First-principles data

CaGe4O9 (001) (space group C2, #5), O termination above Ge, from the bulk band edges / DFT (r2SCAN) / E_vac − E_VBM: 8.18 eV
Ta2Pd3Se8 (space group Pbam, #55), substitutional tungsten impurity at the tantalum site (W_Ta) / r²SCAN with HSE06 band edges / (0/+1) defect level above the top of the valence band: 0.99 eV / (0/+1) defect level below the bottom of the conduction band: 0.25 eV
Mg2OSe (space group Pmmn, #59), substitutional chlorine impurity at the oxygen site (Cl_O), in the growth that favours it most / r²SCAN with HSE06 band edges / formation energy (EF = Eg/2): 1.12 eV
CuZn2AlS4 (space group I-42m, #121), zinc monovacancy (V_Zn), in the growth that favours it most / r²SCAN with HSE06 band edges (remark: further charges may be stable) / formation energy (charge 0, Fermi level at VBM): 2.00 eV / formation energy (charge -1, Fermi level at VBM): 2.11 eV / formation energy (charge -2, Fermi level at VBM): 3.46 eV
SrSc2O4 (space group Pnma), Sr vacancy / r²SCAN with HSE06 band edges / ZPL position for electron capture by a center of charge -1: 4.10 eV / structural relaxation energy after a defect of charge -1 captures an electron: 1.14 eV / mean phonon energy ħω for electron capture at q = -1: 58 meV / lower bound on the HR factor for electron capture at charge -1: 19.7 / classical energy barrier to non-radiative electron capture by the defect in charge state -1: 1.94 eV / PL band maximum ħω_max for radiative capture of a CBM electron in charge state -1: 2.97 eV
In2Se2S (space group I41md, #109), interstitial selenium (Se_i), in the growth that favours it most / r²SCAN+rVV10 with HSE06 band edges (remark: further charges may be stable) / formation energy (EF = Eg/2): 0.35 eV
ordered Mg0.25Cd0.5Zn0.25Te (space group I-4, #82), cadmium monovacancy (V_Cd), site 2c at 0 0.5 0.25 / r²SCAN+rVV10 with HSE06 band edges (remark: further charges may be stable) / ZPL position for electron capture by a center of charge -1: 1.22 eV / structural relaxation energy after a defect of charge -1 captures an electron: 0.36 eV / mean phonon energy ħω for electron capture at q = -1: 16 meV / lower bound on the HR factor for electron capture at charge -1: 22.0 / classical energy barrier to non-radiative electron capture by the defect in charge state -1: 0.53 eV / PL band maximum ħω_max for radiative capture of a CBM electron in charge state -1: 0.87 eV
Ba2SiSe4 (space group P21/m, #11), substitutional aluminum impurity at the silicon site (Al_Si) / r²SCAN+rVV10 with HSE06 band edges (remark: further charges may be stable) / number of unpaired electrons (q = 0): 1 / number of unpaired electrons (q = -1): 0.00
Ba2Si (space group Pnma, #62), lithium interstitial (Li_i) / hybrid DFT (HSE06) / (0/+1) defect level above the top of the valence band: 0.30 eV / (0/+1) defect level below the bottom of the conduction band: 0.00 eV
Li2CuO2 (100) (space group C2/m, #12), Li termination above O, from the bulk band edges / DFT (r2SCAN) / E_vac − E_VBM: 4.36 eV
Ta2V0.25Cr0.75O6 (space group P42/mnm, #136), randomly substituted solid solution / r²SCAN+U / mixing enthalpy: -4.5 meV/atom / interaction parameter Ω: -0.214 eV per shared site / density ρ: 8.09 g/cm3 / relative volume deviation from Vegard's law: -0.1 %
Na2HgO2 (space group I4/mmm, #139), substitutional lanthanum impurity at the mercury site (La_Hg) / hybrid DFT (HSE06) (remark: further charges may be stable) / (0/+1) defect level above the top of the valence band: 2.26 eV / (0/+1) defect level below the bottom of the conduction band: 0.69 eV / (-1/0) defect level above the top of the valence band: 2.64 eV / (-1/0) defect level below the bottom of the conduction band: 0.32 eV